DFT results

Compound, Symmetry, Case, Theory, Remark, ΔHf [eV/atom]
Ag1 Pd1, "P-6m2, No. 187", -, optB88-vdW, doubtful: it includes the strain energy of another functional's geometry, -0.04
Ag3 Al2 Zn3, "C2/m, No. 12", -, MACE-MPA-0 (machine-learned potential), -, -0.01
Mo3 Re1 S9 Te1 W1, "Cm, No. 8", -, rVV10, -, -0.74
SrCaSb, I4/mmm, -, MACE-MPA-0 (machine-learned potential), -, -0.92
Cl2 Se2 Zr1, "C2/m, No. 12", -, r2SCAN+D3(BJ), -, -1.57
Ba2 Pd1 Sr3, "Immm, No. 71", -, rev-vdW-DF2, doubtful: it includes the strain energy of another functional's geometry, -0.21
Gd2YZn6Al6, Fmmm, -, r2SCAN, -, -0.46
Bi1 Sb1 Se2 Te1, "R3m, No. 160", "nanosheet, 1 layer", rev-vdW-DF2, -, -0.18
Ag7 Pd5, "C2/m, No. 12", -, r2SCAN, -, -0.07
Al1 Cu1 Ga1, "P4/nmm, No. 129", -, optB88-vdW, doubtful: it includes the strain energy of another functional's geometry, -0.15
Mg1 Ni6 P4, "P-6m2, No. 187", -, PBEsol, -, -0.61
Al6 Cu3 Sr2, "P-62m, No. 189", -, PET-MAD-S 1.6 (machine-learned potential), -, -0.26
Co1 Hg1 Zr1, "P-62m, No. 189", -, PBEsol, -, -0.19
Al5 As3 In1 N3, "Cm, No. 8", -, PBEsol, -, -0.46
Li6La2Ag7Au, Pm, -, r2SCAN, doubtful: it includes the strain energy of another functional's geometry, -0.26
Bi1 Cu4 In3, "Pmm2, No. 25", -, LDA, doubtful: it includes the strain energy of another functional's geometry, 0.05
As2 In1 P4 Se12 Tl1, "P1, No. 1", -, r2SCAN, -, -0.19
Br1 H1 Hf1 S1, "R3m, No. 160", -, r2SCAN+D3(BJ), -, -1.48
Ru5Rh, R32, -, HSE06, doubtful: it includes the strain energy of another functional's geometry, 0.02
Co2 Cu5 Ni6 Pt1, "Cm, No. 8", -, PBEsol, -, 0.05
Ni2 Te1 Y2, "P-6m2, No. 187", -, LDA, doubtful: it includes the strain energy of another functional's geometry, -0.81
Ga2 Hg1 S2 Se2, "C2, No. 5", -, LDA, doubtful: it includes the strain energy of another functional's geometry, -0.60
Co7Cu, R-3m, -, LDA, doubtful: it includes the strain energy of another functional's geometry, 0.09
As1 Ti1 V1, "P4/nmm, No. 129", -, HSE06, doubtful: it includes the strain energy of another functional's geometry, -0.94